DFT-HSE06 run on orthorhombic MnFe3Ni8 (Fmmm), +4.5% shear deformation between [001] and [010] finished: net magnetization = 1.60 μB per atom
TPSS run on cubic SrBaTiVO6 (F-43m), fixed SrBaZrVO6 cell finished: net magnetization = 0.10 μB per atom
WC run on TiZnCd2 (P4/mmm), on the lattice of TiZnIn2 finished: net magnetization = 0.00 μB per atom
DFT-PBEsol run on tetragonal Rb3NiO2 (P42/mnm), uniaxially strained by +2.25% along [110] finished: net magnetization = 0.17 μB per atom
M06-SX run on tetragonal Fe2PtNiN (P4/mmm), under 10 GPa pressure finished: net magnetization = 1.39 μB per atom
DFT (LDA) run on Ba4TiRuO8 (Cmmm) finished: net magnetization = 0.14 μB per atom
DFT-r2SCAN run on Mn6C2O (Cmmm) finished: net magnetization = 2.08 μB per atom
LDA (VWN) run on monoclinic Fe3Ni (P2/m) finished: net magnetization = 1.95 μB per atom